| Formula | Case | Functional | Remark | net Mo growth per cycle at 300 °C [atoms/nm²] | net Mo growth per cycle at 400 °C [atoms/nm²] |
|---|---|---|---|---|---|
| thermal ALD growth of Mo on the Mo(321) surface by alternating pulses of CpMo(η3-allyl)(CO)2 and O2 | doses: 10 Pa for 2 s then 100 Pa for 10 s, with 5 s purges | a mean-field microkinetic model on rev-vdW-DF2 (worse than guessing on published processes) | this model missed its lab check; the growth of metal is probably false, as such processes give oxides; every site acts as a step edge in the model; the precursor already loosens a ligand as it lands; the model has no sink for the precursor's carbon, so any that stays limits growth; saturation is unsure, as dense layers rebuild the surface; self-limited growth | 2.5 | 2.5 |